The etch step (*O)3Si(CH3) + HF(g) + H2O(g) → (*O)2SiF(CH3) + *OH + H2O(g) (HF breaking the Si-O back bond, with H2O as the proton's relay) on α-cristobalite SiO2(101) surface with 4.9 Si-CH3 groups per nm² (1.63 nm² cell) was studied in HSE06-D3(BJ)//r2SCAN+rVV10 (remark: not checked against measurements), where its E(slab with both reactants co-adsorbed) − E(slab) − ΣE(isolated molecules) equals -0.84 eV, its relative energy of the separated products (separated reactants = 0) equals 0.62 eV, its reaction energy ΔE at the most favourable site found (isolated reactants to isolated products) equals -0.35 eV and its final-state energy relative to the separated reactants (products still adsorbed) equals 0.47 eV.